Task: estimate the r2SCAN result for NbSc14Zr (Amm2, #38).
Answer: volume per atom 24 A^3/atom

Q: What does HSE06 give for CdNa2O8S2 (C2/c, #15)?
A: The theoretical E_gap is 6.0 eV.

Task: estimate the r2SCAN+rVV10 shifted to the HSE06 gap result for Sr6Cu3P5 (P42mc).
Answer: ordinary-ray index of refraction at a wavelength of 589 nm 3.42 and n (E ∥ c, λ = 589 nm) 3.66

Task: estimate the r2SCAN result for Au4Ca3Cu2 (C2/m, #12).
Answer: elastic stiffness constant C11 88.4 GPa, elastic stiffness constant C12 67.2 GPa, elastic stiffness constant C13 48.1 GPa, elastic stiffness constant C22 129 GPa, elastic stiffness constant C23 57.0 GPa and elastic stiffness constant C33 98.3 GPa

Measurements on AlLi (Fd-3m) find a formation enthalpy of -13 kcal/mol (298 K).
Q: What does r2SCAN give for NaTl-type AlLi?
A: The enthalpy of formation is -0.2 eV/atom.

Q: What does r2SCAN+rVV10 give for Ag4Se8Sn3 (R-3m, #166) (remark: metallic, and in good metals electrons carry most of the heat)?
A: The bulk-to-shear modulus ratio is 4.81, the speed of sound (longitudinal) is 3.49 km s⁻¹, the transverse speed of sound is 1.41 km s⁻¹, the average elastic wave velocity vm is 1.60 km s⁻¹, the Debye temperature is 164 K and the theoretical minimum κL is 0.42 W/(m K).

Q: What does r2SCAN give for CaMgMo2O8 (I-4m2, #119)?
A: The nearest-neighbour bond length d(Mo–O) is 1.76 Å, the nearest-neighbour bond length d(Mg–O) is 2.20 Å and the nearest-neighbour bond length d(Ca–O) is 2.25 Å.

Q: What does r2SCAN give for BiC2SbSc4 (P-6m2, #187)?
A: The imaginary part of the interband dielectric function at 3 eV is 9.6 and the imaginary part of the interband dielectric function at 5 eV is 8.8.

Q: What does r2SCAN give for Ca2CuNi (Amm2, #38)?
A: The absorption cross section per particle volume (C_abs/V) for a small sphere immersed in water, 400 to 700 nm is 24 μm²/μm³ and the absorption cross section per particle volume (C_abs/V) for a small sphere immersed in water, 700 to 1350 nm is 7.1 μm²/μm³.

Task: estimate the r2SCAN result for RhRuTa2 (C2/m, #12).
Answer: per-atom electron population of the occupied Ta(5d) states 3.8, occupied Ta 5d band center relative to the Fermi level -2.90 eV, per-atom electron population of the occupied Ru(4d) states 7.3, occupied Ru 4d band center relative to the Fermi level -3.06 eV, per-atom electron population of the occupied Rh(4d) states 8.2 and occupied Rh 4d band center relative to the Fermi level -3.22 eV

Task: estimate the r2SCAN+rVV10 result for RbNaZnS2 (C2/c).
Answer: main component Vzz of the EFG tensor at S -4.96 ×10²¹ V/m², asymmetry parameter η of the S EFG tensor 0.66, absolute value of eQV_zz/h at the sulfur nucleus 8.33 MHz and highest ν_NQR(S) 4.45 MHz

Task: estimate the r2SCAN result for Al3Cu2Hf3Ir (P-62m, #189).
Answer: imaginary part of the interband dielectric function at 3 eV 13 and imaginary part of the interband dielectric function at 5 eV 9.2

Task: estimate the r2SCAN result for CrO12W3 (P1, #1).
Answer: per-atom electron population of the occupied Cr(3d) states 3.8, normalized first moment of the occupied Cr 3d projected density of states about the VBM -4.14 eV, per-atom electron population of the occupied W(5d) states 3.0, normalized first moment of the occupied W 5d projected density of states about the VBM -4.17 eV, per-atom electron population of the occupied O(2p) states 4.7 and normalized first moment of the occupied O 2p projected density of states about the VBM -2.60 eV

Task: estimate the HSE06 result for Cl8Li5Ti (Cmmm, #65).
Answer: theoretical Eg (direct) 2.95 eV

Q: What does r2SCAN shifted to the HSE06 gap give for BaFeN3 (Pmc21, #26)?
A: The long-wavelength index of refraction is 3.40, the optical dielectric constant is 11.5, the index of refraction at 589 nm is 2.93, the double refraction at long wavelengths is 1.010, the refractive-index anisotropy at 589 nm is 3.310 and the direct absorption edge (α = 1 μm⁻¹) is 1.17 eV.

Q: What does r2SCAN give for MnPd4Pt4 (I4/mmm)?
A: The dNN(Pt–Pt) is 2.72 Å and the nearest-neighbour bond length d(Mn–Pd) is 2.74 Å.

Q: What does r2SCAN give for AsCuSn (P3m1, #156)?
A: The DOS at the Fermi level (SOC included) is 0.23 per eV per atom.

Q: What does HSE06 give for Na2CeNpCl8 (P-1)?
A: The theoretical Eg (direct) is 3.47 eV.

Task: estimate the r2SCAN result for CoMoTiV (F-43m, #216).
Answer: 3d-projected local density of states at the Fermi level per eV per titanium atom 0.25, 3d-projected local density of states at the Fermi level per eV per vanadium atom 0.54, 4d-projected local density of states at the Fermi level per eV per molybdenum atom 0.24 and 3d-projected local density of states at the Fermi level per eV per cobalt atom 0.23

Task: estimate the r2SCAN result for LaNb2O6 (C2/m).
Answer: volume per atom 14 A^3/atom

Q: What does r2SCAN+rVV10 give for AgF2 (Pbcn, #60)?
A: The hole mass parallel to the c-axis is 4.5 m_e, the m*h,a is 15 m_e and the hole effective mass along b is 42 m_e.

Task: estimate the r2SCAN+rVV10 result for La3GaSe6 (Cmc21).
Answer: bulk modulus 53 GPa

Task: estimate the r2SCAN result for Au3Ca3Sn2 (Cmcm, #63).
Answer: mean Bader atomic volume of calcium 15.0 Å3, mean Bader atomic volume of gold 32.7 Å3 and mean Bader atomic volume of tin 27.8 Å3

Q: What does r2SCAN give for BiHf8 (I4/mmm, #139)?
A: The bare intraband plasma frequency ħω_p is 2.86 eV, the minimum unscreened plasma energy over polarizations is 2.77 eV, the lowest-energy plasmon is 16.84 eV, the absorptance averaged over the solar spectrum in the opaque limit is 43 %, the daylight transmittance of a 10 nm film is 23 % and the width of the hyperbolic frequency range is 0.00 eV.